DFT results

According to r²SCAN+D3(BJ), Au2 Ca1 Ge1 S2 Se2 (space group No. 5) ((100) in-plane biaxial strain of +2.4%, no out-of-plane cell relaxation) has a harmonic average of the effective mass of holes over crystal directions of 0.655 m_0, a total energy per atom referenced to zero strain of 6.063 meV/atom and a direction-averaged in-plane stress σip (positive for tension) of 1.695 GPa. At the r2SCAN meta-GGA level, K2PbTa2O7 (space group I4/mmm) shows a harmonic average of the effective mass of holes over crystal directions of 1.083 m_0. According to r²SCAN+D3(BJ), ZnSnO3 (space group P4/mbm) has a harmonic average of the effective mass of holes over crystal directions of 1.597 m_0 and a median optical transition energy of 7.611 eV. According to r²SCAN+rVV10, face-centered cubic Ar (remark: doubtful) has a harmonic average of the effective mass of holes over crystal directions of 2.311 m_0.